DFT results

Compound & Case & Functional & Remark & Thermodynamic transition level ε(+2/0) relative to the valence band maximum of amorphous Al2O3 [eV] \\
\hline
O vacancy plus added NH near the interface between amorphous Al2O3 and the amorphous SiO2 beneath it & 1.2 Å into the amorphous Al2O3 from interface 1 & HSE & one site in one model; the passivant doesn't stay bonded at the defect; this method missed its lab check & 1.29 \\